First-principles data

clean copper (111) surface, ordered monolayer of the phosphonic acid C12H11O3P (R-PO(OH)2 → RPO3H* + ½ H2, R = biphenyl-4-yl); optB88-vdW on rev-vdW-DF2 geometries (remark: not checked against measurements; a small difference, which magnifies errors); energy change per molecule added on taking the packing density from 3.64 to 4.55 per nm² (negative if energy is released) -2.0 eV; energy change per molecule added on taking the packing density from 4.55 to 5.21 per nm² (negative if energy is released) 2.7 eV
amorphous HfO2 with 6.7 OH per nm², inhibitor layer of ethanol (bound by EtOH + OH* → C2H5O* + H2O), 1.19 nm² cell; HSE06-D3(BJ)//r²SCAN+rVV10 (remark: r2SCAN+rVV10 missed its lab check on layers' densities and losses; one patch of a glass that a learned potential made); incremental reaction energy per molecule from 5 to 5.9 molecules per nm² 0.02 eV; incremental reaction energy per molecule from 5.9 to 6.7 molecules per nm² 1.05 eV